H2O on unpassivated, bare Pt(111), coverage 0.94 per nm², intact; rev-vdW-DF2; shortest bond from adsorbate O to surface Pt: 2.38 Å